Calculated properties

a 2-atom Ru cluster on bare cubic TaN(100), distorted, lowest form found, unreacted with the surface | DFT-PBEsol (remark: the same calculation in r2SCAN+rVV10 missed its lab check; rests on an intact structure that is metastable against reacting with the surface; a soft, vacancy-free slab, unlike the real crystal) | energy released per atom when isolated adatoms aggregate into the cluster (positive if exothermic) 0.32 eV | energy required to detach a single atom from the cluster onto the bare surface as an isolated adatom 0.64 eV
amorphous In-Ga-Zn oxide (In:Ga:Zn = 1:1:2), H atom (of a hydroxyl; nearest O at 1.002 and 1.61 Å; its O has Zn at 1.98 Å (which has 5 O), Zn at 2.05 Å (4 O), In at 2.33 Å (6 O)) at interstitial H (charge +1; as a hydroxyl; nearest metals Zn at 2.2 Å, Zn at 2.4 Å, Zn at 2.5 Å, Ga at 2.5 Å and In at 2.7 Å) | HSE06 on r2SCAN geometries (remark: such values missed their lab check, which had only other elements; a learned potential made the glass) | nuclear quadrupole coupling constant C_Q of ²H 0.186 MHz | asymmetry parameter η of the electric field gradient tensor 0.03
a-HfO2 (6.7 OH/nm²), bis(ethylcyclopentadienyl)ruthenium adsorbed on a full inhibitor layer of trimethoxy(propyl)silane (bound by Si(nPr)(OMe)3 + H* → SiC5H13O2* + CH4O; 2.5 per nm²), less one molecule per cell,, A = 1.19 nm², P = 10 Pa | transition-state theory on rev-vdW-DF2//r2SCAN+rVV10 (remark: not checked against measurements; one patch of a glass that a learned potential made; with estimated vibrations) | log10(equilibrium coverage) of the molecularly adsorbed species at 250 °C, as a fraction of sites and with reactions neglected -6.5
HfZrO4 in P2_1, #4, Gd-for-Zr substitution, ordered alloy | DFT-r2SCAN | unpaired electron count excluding 4f shells at charge +1 0.0 | unpaired electron count excluding 4f shells at charge 0 1 | unpaired electron count excluding 4f shells at charge -1 0.0
gaseous RuH2, name: ruthenium dihydride | ωB97X-D3(BJ) | harmonic wavenumber of normal mode 1 of 3 in order of increasing frequency 676 cm⁻¹ | harmonic wavenumber of normal mode 2 of 3 in order of increasing frequency 2060 cm⁻¹ | harmonic wavenumber of normal mode 3 of 3 in order of increasing frequency 2150 cm⁻¹
reaction [TaOF3(OH)(H2O)]⁻(aq) ⇌ [TaOF3(OH)2]²⁻(aq) + H⁺(aq) | LC-ωPBE-D3(BJ)/SMD//B3LYP-D4 with no outer waters and a literature proton hydration energy (remark: the same calculation in ωB97M-V/SMD missed its lab check; the method's mean absolute error on like measurements is 4.1 log units) | negative base-10 logarithm of the acid dissociation constant at 25 °C 11.2
amorphous InGaO_x (In/Ga = 1/5), Ga atom (with a share of the trapped electrons; neighbours O at 1.88, 1.92 and 2.02 Å; nearest metal Ga at 2.48 Å; 2.39 Å from the defect) at interstitial H (charge -1; as a hydroxyl; nearest metals Ga at 2.4 Å, Ga at 2.4 Å, In at 2.5 Å, In at 2.6 Å and Ga at 3.0 Å) | LAK on r2SCAN geometries (remark: such values missed their lab check; a learned potential made the glass; metals trap two of the electrons, and in HSE06 such forms are almost never as stable as charge +1) | ⁷¹Ga quadrupole coupling C_Q (eQV_zz/h) -25.1 MHz | asymmetry parameter η of the electric field gradient tensor 0.84
bare Cu(111), MoCl5 adsorbed on a full inhibitor layer of butanethiol (bound by BuSH → C4H9S* + ½ H2; 6.1 per nm²), 1.48 nm² cell | transition-state theory on r2SCAN+rVV10 (remark: not checked against measurements; the adsorbed precursor is ionized, so this holds only at about one per cell; with estimated vibrations) | Arrhenius activation energy of molecular desorption at 400 °C 1.13 eV | log10 of the prefactor of molecular desorption in s⁻¹ at 400 °C 16.8 | 250 °C rate constant for desorption as the intact molecule, as log10(k/s⁻¹) 6.0 | 400 °C rate constant for desorption as the intact molecule, as log10(k/s⁻¹) 8.4 | 550 °C rate constant for desorption as the intact molecule, as log10(k/s⁻¹) 9.9
the reaction CH3C(CH2)(CH3)N* → CH3C(CH3)N* + CH2* on Si-terminated TaSi2(10-12) | rev-vdW-DF2 (remark: the barrier may be far too high, as the path may not begin at the reactant's lowest pose) | C–C distance at the transition state (breaking bond) 2.19 Å | absolute value of the transition-state imaginary frequency, frozen slab 447 cm⁻¹ | q_Bader(ads) at the TS -1.90 e | zero-point vibrational energy correction to the forward reaction barrier -0.11 eV
Si(100)-(2×1) with one H on each dimer atom and adsorbed Si2H6, intact molecule, surface coverage 0.85 nm^-2 | r2SCAN+rVV10 (remark: not checked against measurements) | adsorption energy, defined as E(adsorbate/surface) − E(surface) − E(free adsorbate) -0.34 eV
H atom loss from gaseous CH2(SiCl3)2 to form SiCl3CHSiCl3, parent molecule: bis(trichlorosilyl)methane | B2GP-PLYP-D3(BJ)//ωB97X-D3(BJ) (remark: not checked against measurements) | D_0 4.19 eV
H2S-adsorbed hydroxylated wurtzite ZnO(0001) slab with 5.6 bridging OH/nm², coverage 0.92 per nm², reacted: split into SH (on Zn) and H (on O), 1 S-H bond opened | RPBE-D3//r2SCAN+rVV10 (remark: not checked against measurements; the slab has an unscreened polarization field; other products may be lower) | reactive adsorption energy from the gas (negative if exothermic) -1.96 eV